Q: What does r2SCAN+U give for K2FeF5·H2O (C2/c, #15)?
A: The ΔEf is -2.42 eV/atom.

Q: What does r²SCAN give for La2NiPtSi4 (Amm2, #38)?
A: The ΔEf is -0.88 eV/atom.

Q: What does r²SCAN give for MgCo6Ge6 (Immm, #71)?
A: The ΔEf is -0.08 eV/atom.

Task: estimate the r2SCAN+rVV10 result for HgH2SCl2 (Cmc2_1, #36).
Answer: ΔEf -0.51 eV/atom

Task: estimate the r2SCAN+rVV10 result for BiNiIn2S6 (P2_1/m, #11).
Answer: ΔEf -0.50 eV/atom

Q: What does r²SCAN give for La2Si3O9 (C2/m, #12)?
A: The ΔEf is -3.32 eV/atom.

Task: estimate the r²SCAN result for Ba3Cu6Ga5 (Immm, #71).
Answer: ΔEf -0.22 eV/atom

Q: What does r2SCAN+rVV10 give for C13H10CrO5 (P-1, #2)?
A: The ΔEf is -0.33 eV/atom.

Task: estimate the r²SCAN result for BiAsO3 (P2_1/c, #14).
Answer: ΔEf -1.29 eV/atom

Task: estimate the r²SCAN result for La2CuGe (P21/m).
Answer: ΔEf -0.57 eV/atom

Task: estimate the r2SCAN+rVV10 result for C9H13NO4 (Cc, #9).
Answer: ΔEf -0.42 eV/atom

Q: What does r2SCAN+rVV10 give for CaSnBi2 (P4/mmm)?
A: The ΔEf is -0.36 eV/atom.

Task: estimate the r²SCAN result for SrPd2In (R-3m, #166).
Answer: ΔEf -0.69 eV/atom

Task: estimate the r2SCAN+rVV10 result for C13H9BrN2O2 (P21).
Answer: ΔEf -0.06 eV/atom

Q: What does r²SCAN give for La2Pd5Si3 (Cmc2_1, #36)?
A: The ΔEf is -0.85 eV/atom.

Q: What does r²SCAN give for Cu(O2)(SeO3) (P212121)?
A: The ΔEf is -0.47 eV/atom.

Task: estimate the r2SCAN+U result for Tl2MgVCl6 (P2_1/c, #14).
Answer: ΔEf -1.60 eV/atom

Q: What does r2SCAN+rVV10 give for Y6CuTe5 (C2/m, #12)?
A: The ΔEf is -1.38 eV/atom.

Task: estimate the r2SCAN+rVV10 result for UOBr4 (I4/m, #87).
Answer: ΔEf -1.69 eV/atom

Task: estimate the r2SCAN+U result for Rb2NiO2 (I4/mmm, #139).
Answer: ΔEf -1.25 eV/atom

Q: What does r2SCAN+rVV10 give for KTmSnCl6 (P312, #149)?
A: The ΔEf is -2.11 eV/atom.

Q: What does r2SCAN+U give for LiMg2MnO4 (I-4m2)?
A: The ΔEf is -2.58 eV/atom.

Q: What does r2SCAN+rVV10 give for RbHoSiSe4 (P2_1/m, #11)?
A: The ΔEf is -1.43 eV/atom.

Q: What does r²SCAN give for Nb5W3 (P4/mmm, #123)?
A: The ΔEf is -0.03 eV/atom.

Task: estimate the r²SCAN result for Na4GeO3 (Cc, #9).
Answer: ΔEf -1.58 eV/atom

Q: What does r²SCAN give for CsNa2CuO2 (I4/mmm, #139)?
A: The ΔEf is -1.21 eV/atom.

Task: estimate the r2SCAN+rVV10 result for Ac2NTeF (I-4m2).
Answer: ΔEf -2.56 eV/atom

Task: estimate the r²SCAN result for KH3As4O12 (P1, #1).
Answer: ΔEf -1.32 eV/atom

Q: What does r²SCAN give for Pd4Pt3Au (C2/m, #12)?
A: The ΔEf is -0.03 eV/atom.

Task: estimate the r²SCAN result for Co10GeB3 (Fm-3m).
Answer: ΔEf -0.08 eV/atom

Q: What does r²SCAN give for Ba4PdBi (C2/c, #15)?
A: The ΔEf is -0.66 eV/atom.

Q: What does r²SCAN give for Sr2Pd3GaSb4 (P-4m2, #115)?
A: The ΔEf is -0.73 eV/atom.